silica (space group #141) was studied in non-SCC DFTB (tight binding), where its energy relative to the P43212 structure equals 309.5 meV/atom.

Within LDA, R8 germanium (space group #148) (remark: doubtful: it includes the strain energy of another functional's geometry) is found to have an energy relative to the P43212 structure of 7.24 meV/atom.